First-principles data

Compound, Space group, System, Functional, Ionization energy [eV]
orthorhombic EuF3(100) surface, -, 9.9 Å thick, HSE06 hybrid DFT, 8.89
monoclinic ScGaO3(001) surface, "C2/c, #15", 5.3 Å thick, DFT (PBEsol), 6.38
triclinic ZnBi2F12, "P-1, #2", "2D sheet, number of layers: 1", r²SCAN+D3(BJ)+SOC, 10.87
CsPdBr3, C2/c, "(110) surface, 6.3 Å film", DFT (PBEsol), 5.06
trigonal RbLiTeCl6(11-20) surface, "P312, #149", 9.9 Å thick, mBEEF, 6.93
monoclinic In5GaAs2Sb4(100) surface, "C2, #5", 20.1 Å thick, HSE06 hybrid DFT, 4.85
K5AuI4, I4/mmm, "(001) surface, 17.3 Å film", HSE06 hybrid DFT, 5.42
orthorhombic In3Al2P4As(010) surface, "Imm2, #44", 6.1 Å thick, r2SCAN meta-GGA, 5.32